| compound | symmetry | case | method | remark | γ_surf [J/m²] |
|---|---|---|---|---|---|
| BaCdSbF | P4/nmm | (100) surface, 4.6 Å thick film | PBE+D3(BJ) | doubtful: it includes the strain energy of another functional's geometry | 0.71 |
| TlBi | F-43m | (110) surface, 9.7 Å film | PBEsol+D3 | doubtful: it includes the strain energy of another functional's geometry | 0.40 |
| ZnSiSe3 | R3c | (11-20) surface, 6.5 Å thick film | GGA-PBE | doubtful: the cells may differ in a second way, such as a distortion that only some of them made, so their differences needn't come from the stated change | -0.01 |
| Ga3AsSb2 | P3m1 | (11-20) surface, 8.6 Å thick film | GGA-PBE | - | 0.43 |